Simulation summary

| formula | symmetry | case | method | result | measured |
|---|---|---|---|---|---|
| La4GeN3 | P21/m | - | r²SCAN | mass density 6.67 g/cc; decomposition energy (negative if stable) 20 meV/atom; cohesive energy Ec 5.60 eV atom⁻¹; density of states at the Fermi level 0.33 per eV per atom | - |
| Fe4GaS8 | F-43m | - | r²SCAN+rVV10 | mass density 4.23 g/cc; decomposition energy (negative if stable) 123 meV/atom; cohesive energy Ec 4.13 eV atom⁻¹; density of states at the Fermi level 0.31 per eV per atom | - |
| wulfenite (PbMoO4) | I41/a | - | r²SCAN | mass density 6.78 g/cc; decomposition energy (negative if stable) -88 meV/atom; cohesive energy Ec 5.26 eV atom⁻¹ | density = 6.9 g/cm³ (wulfenite, 298 K) |
| Co3Ni4Ga5 | P-3m1 | - | r²SCAN | mass density 8.91 g/cc; decomposition energy (negative if stable) 52 meV/atom; cohesive energy Ec 4.18 eV atom⁻¹; density of states at the Fermi level 0.47 per eV per atom | - |
| NaAl7Cr7Sb8TeO48 | Cmm2 | - | r²SCAN+U | mass density 5.55 g/cc; decomposition energy (negative if stable) 57 meV/atom | - |
| Sn4O7(NO3)2 | P21 | - | rev-vdW-DF2 | mass density 4.79 g/cc; decomposition energy (negative if stable) 76 meV/atom | - |
| Na2La2V2SiO10 | I4/mmm | - | r²SCAN | mass density 5.23 g/cc; cohesive energy Ec 6.06 eV atom⁻¹ | - |
| CsHf12Te4Se4 | P4mm | nonmagnetic calculation | r²SCAN+rVV10 | mass density 8.57 g/cc; cohesive energy Ec 5.74 eV atom⁻¹; density of states at the Fermi level 0.35 per eV per atom | - |
| thallium fluoride | P4/nmm | - | r²SCAN+rVV10 | mass density 9.12 g/cc; cohesive energy Ec 3.51 eV atom⁻¹ | TlF (Pbcm): cohesive energy = 582 kJ/mol, or 3.02 eV per atom (heats of formation); TlF (α): density = 8.36 g/cm³ |
| PbSi2O5 | P21/c | - | r²SCAN | mass density 4.51 g/cc; cohesive energy Ec 5.88 eV atom⁻¹ | - |
| HfTa3Ni2 | Fmm2 | - | r²SCAN | mass density 14.59 g/cc; decomposition energy (negative if stable) 45 meV/atom; cohesive energy Ec 6.84 eV atom⁻¹; density of states at the Fermi level 0.99 per eV per atom | - |
| TlBa2F5 | R3m | - | r²SCAN+rVV10 | mass density 5.64 g/cc; cohesive energy Ec 5.01 eV atom⁻¹ | - |
| Ta4Ni48Ge12C | Cmmm | nonmagnetic calculation | r²SCAN | mass density 10.02 g/cc; cohesive energy Ec 4.98 eV atom⁻¹; density of states at the Fermi level 0.366 per eV per atom | - |
| L10 TaIr | - | - | r²SCAN | mass density 19.58 g/cc; decomposition energy (negative if stable) 1 meV/atom; cohesive energy Ec 8.19 eV atom⁻¹; density of states at the Fermi level 0.68 per eV per atom | - |
| Pt2Bi3Br2 | R-3m | - | r²SCAN+D4 | mass density 10.25 g/cc; decomposition energy (negative if stable) 123 meV/atom; density of states at the Fermi level 0.35 per eV per atom | - |
| Sc2Th5S8 | Immm | - | r²SCAN | mass density 7.10 g/cc; decomposition energy (negative if stable) 60 meV/atom; cohesive energy Ec 6.16 eV atom⁻¹; density of states at the Fermi level 0.57 per eV per atom | - |
| Mn3Pd5CuPb | Pmm2 | - | r²SCAN | mass density 10.27 g/cc; decomposition energy (negative if stable) 52 meV/atom; cohesive energy Ec 4.06 eV atom⁻¹; density of states at the Fermi level 0.27 per eV per atom | - |
| Rh4CdZnTe2 | I4/mmm | - | r²SCAN | mass density 8.70 g/cc; decomposition energy (negative if stable) 105 meV/atom; cohesive energy Ec 3.85 eV atom⁻¹; density of states at the Fermi level 0.73 per eV per atom | - |
| AcW2Si2C | P4/mmm | - | r²SCAN | mass density 10.78 g/cc; decomposition energy (negative if stable) 27 meV/atom; cohesive energy Ec 6.41 eV atom⁻¹; density of states at the Fermi level 0.36 per eV per atom | - |
| InTi15O32 | Amm2 | - | r²SCAN+U | mass density 3.98 g/cc | - |
| CoTe | P63/mmc | - | r²SCAN | mass density 8.30 g/cc; decomposition energy (negative if stable) 86 meV/atom; cohesive energy Ec 3.54 eV atom⁻¹; density of states at the Fermi level 0.31 per eV per atom | density = 8.77 g/cm³ (B8) |
| CsSrMg2Sn2 | P4/nmm | - | r²SCAN+rVV10 | mass density 4.21 g/cc; decomposition energy (negative if stable) 18 meV/atom; cohesive energy Ec 2.68 eV atom⁻¹; density of states at the Fermi level 0.42 per eV per atom | - |
| CeY3N4 | Pm-3m | - | r²SCAN | mass density 6.37 g/cc; decomposition energy (negative if stable) 21 meV/atom; cohesive energy Ec 6.31 eV atom⁻¹; density of states at the Fermi level 0.61 per eV per atom | - |
| Bi6TiO14 | R32 | - | r²SCAN | mass density 8.08 g/cc; decomposition energy (negative if stable) 80 meV/atom; cohesive energy Ec 4.11 eV atom⁻¹; density of states at the Fermi level 0.19 per eV per atom | - |